Crystal; System; Method; Remark; Result
Si28B24N54C8H10 model of amorphous SiBCN with 8 at.% hydrogen; reaction Si-C + H2 → Si-H + H-C of one molecule with one Si-C bond, post-reaction structure, single representative site, starting from Si-C length 1.96 Å, attacked Si coordination 3 N + 1 C, leaving C coordination 1 B + 3 Si, angles at C of 80, 108 and 134 deg to the bond; r2SCAN+rVV10; "the glass is a bond-switching model; other bonds change too"; "r(Si_attacked–C_leaving) 3.12 angstrom; Si–H distance (attacked atom to the molecule's attacking atom) 1.46 angstrom; attacking hydrogen–transferred hydrogen separation 1.35 angstrom; distance d(C–H) between the leaving and transferred atoms 1.10 angstrom"
hydrogenated a-SiC containing 42 atom % H (Si40C44H60 supercell); reaction Si-CH3 + HF → Si-F + CH4 of one molecule with one Si-CH3 bond, at one 1.88 Å bond picked as typical, with the attacked Si bonded to 4 C, and the leaving C to 3 H and 1 Si at angles of 106°, 108° and 120° to the bond, with the molecule beside it, before it reacts; r2SCAN+rVV10; the glass is a bond-switching model; "r(Si_attacked–C_leaving) 1.88 angstrom; d(Si–F) between the attacked atom and the F from the molecule 3.59 angstrom; internuclear distance r from the transferred H to the F of the attacking molecule 0.96 angstrom; distance d(C–H) between the leaving and transferred atoms 2.97 angstrom"
Si42C10O64 model of amorphous silicon oxycarbide containing 9 at.% carbon and no hydrogen; reaction Si-C + HF → Si-F + H-C of one molecule with one Si-C bond, at one 1.89 Å bond picked as typical, with the attacked Si bonded to 2 O and 2 C, and the leaving C to 4 Si at angles of 82°, 112° and 120° to the bond, in the product; r2SCAN+rVV10; the glass is a bond-switching model; "r(Si_attacked–C_leaving) 2.93 angstrom; d(Si–F) between the attacked atom and the F from the molecule 1.62 angstrom; internuclear distance r from the transferred H to the F of the attacking molecule 2.10 angstrom; distance d(C–H) between the leaving and transferred atoms 1.10 angstrom"
organosilicate glass (SiCOH) with CH3/Si = 1/3 (Si30C10O55H30 model); reaction Si-CH3 + HF → Si-F + CH4 of one molecule with one Si-CH3 bond, pre-reactive complex, single site picked for low TS energy, d(Si–C) = 1.84 Å, attacked Si coordination 3 O + 1 C, leaving C coordination 3 H + 1 Si, angles to the bond at C = 110°, 111°, 112°; r2SCAN+rVV10; the glass is a bond-switching model; "r(Si_attacked–C_leaving) 1.83 angstrom; d(Si–F) between the attacked atom and the F from the molecule 3.40 angstrom; internuclear distance r from the transferred H to the F of the attacking molecule 0.95 angstrom; distance d(C–H) between the leaving and transferred atoms 3.26 angstrom"
hydrogenated amorphous silicon carbon nitride (SiCN:H) with 21 at.% H (model composition Si46N32C26H28); reaction Si-C + HF → Si-F + H-C of one molecule with one Si-C bond, at one 1.91 Å bond picked for a low product, with the attacked Si bonded to 2 N and 2 C, and the leaving C to 1 H and 3 Si at angles of 84°, 114° and 122° to the bond, with the molecule beside it, before it reacts; r2SCAN+rVV10; the glass is a bond-switching model; "r(Si_attacked–C_leaving) 1.91 angstrom; d(Si–F) between the attacked atom and the F from the molecule 4.31 angstrom; internuclear distance r from the transferred H to the F of the attacking molecule 1.02 angstrom; distance d(C–H) between the leaving and transferred atoms 3.05 angstrom"
hydrogenated amorphous silicon carbonitride (SiCN:H) with 39% H (modelled as Si36N22C28H54); reaction Si-C + H2S → Si-SH + H-C of one molecule with one Si-C bond, at one 1.84 Å bond picked as typical, with the attacked Si bonded to 2 N and 2 C, and the leaving C to 2 H and 2 Si at angles of 106°, 113° and 114° to the bond, in the product; r2SCAN+rVV10; the glass is a bond-switching model; "r(Si_attacked–C_leaving) 3.20 angstrom; d(Si–S) between the attacked atom and the S from the molecule 2.17 angstrom; internuclear distance r from the transferred H to the S of the attacking molecule 2.50 angstrom; distance d(C–H) between the leaving and transferred atoms 1.07 angstrom"
OSG network (SiCOH) of composition Si22C22O33H66 with as many CH3 groups as silicon atoms; reaction Si-CH3 + H2O → Si-OH + CH4 of one molecule with one Si-CH3 bond, at one 1.83 Å bond picked for a low product, with the attacked Si bonded to 3 O and 1 C, and the leaving C to 3 H and 1 Si at angles of 108°, 111° and 113° to the bond, with the molecule beside it, before it reacts; r2SCAN+rVV10; the glass is a bond-switching model; "r(Si_attacked–C_leaving) 1.83 angstrom; d(Si–O) between the attacked atom and the O from the molecule 3.82 angstrom; internuclear distance r from the transferred H to the O of the attacking molecule 0.97 angstrom; distance d(C–H) between the leaving and transferred atoms 4.06 angstrom"
bridged organosilica glass (SiCOH) with 25% CH2 and 75% O bridges (simulated as Si32C16O48H32); reaction Si-C + HF → Si-F + H-C of one molecule with one Si-C bond, pre-reactive complex, single site picked for low TS energy, d(Si–C) = 1.86 Å, attacked Si coordination 2 O + 2 C, leaving C coordination 2 H + 2 Si, angles to the bond at C = 105°, 106°, 126°; r2SCAN+rVV10; the glass is a bond-switching model; "r(Si_attacked–C_leaving) 1.86 angstrom; d(Si–F) between the attacked atom and the F from the molecule 3.11 angstrom; internuclear distance r from the transferred H to the F of the attacking molecule 0.96 angstrom; distance d(C–H) between the leaving and transferred atoms 2.70 angstrom"